DFT results

Calculations on CdZn₃S₂Se₂ (space group Amm2) with mBJ yield a calculated largest eigenvalue gap in the neighborhood of the Fermi level of 2.701 eV and a calculated HOMO-LUMO gap of 2.701 eV. With Stillinger-Weber (force field), we obtain for the (100) surface plane of Hg₂ZnS₃ (space group Cmc2₁) (18.1 Å film) a surface formation energy of 0.69 J/m2. Calculations on the (001) surface of NbMn4P2 (space group P42/mnm) (7.2 Å film) with PBEsol yield a surface formation energy of 3.06 J/m2. With r2SCAN, we obtain for V₃W₃Mo₂ (space group Immm) a density of states within about 0.2 eV of the Fermi energy of 0.539 states/eV per atom.